Calculated properties

When V_{Tc}⁰ in Cl6CsTc [R-3m, No. 166] (32-atom supercell, elemental reference states) is calculated with r2SCAN, the ΔEf is 9.06 eV.

When CaTaN2 [R-3m] is calculated with BEEF-vdW, the average DOS within approximately ±0.4 eV of the Fermi level is 0.327 states/eV per atom.

When Bi substituting for Sn in HfCuSn [I4/mmm] (1 in 10) is calculated with LDA (remark: doubtful: it includes the strain energy of another functional's geometry), the substitution energy is 0.76 eV.

We ran rVV10 on Sb substituting for S (site 4 of 5) in W3MoS5Te3 [P1] (1 in 10) (remark: doubtful: it relaxed to a cell whose proportions differ from the given one's by over 8%) and found that its substitution energy is 2.36 eV.